First-principles data

- α-cristobalite SiO2(101) surface with 4.9 single silanol groups per nm², band of the umbrella of CH3 bonded to Si (3 modes per cell) at the reacting site before the step O-SiMe3* + BCl3 → O-BCl2* + SiMe3Cl (earlier: SiMe3(NMe2) binds at O-H and loses NMe2 as HNMe2), 1.6 nm² surface cell: r2SCAN+rVV10 (remark: such values missed their lab check in r2SCAN+rVV10) intensity-weighted band center in the harmonic approximation 1272 1/cm, ν̃_harm with H replaced by ²H 1013 1/cm